Simulation summary

Formula  Case  Theory  Remark  Initial-state O 1s binding-energy shift (relative to its element's mean in the defect-free film) [eV]  Initial-state O 1s binding-energy shift (relative to the same atom without the defect) [eV]
a-InGaZnO4 (cooling rate 3 K/ps)  O atom (bonded to 2 In and 1 Zn; to 2 In and 2 Zn without the defect; 2.47 Å from the defect) at an O vacancy (charge +2; the missing O was bonded to 3 In; nearest metals In at 1.9 Å, In at 2.3 Å, In at 2.3 Å, Ga at 3.0 Å and Ga at 3.5 Å)  r2SCAN  not checked against measurements; a learned potential made the glass; without the cell's charged background, about 0.2 eV higher per unit of positive charge; with the core hole its sign may differ  0.11  0.30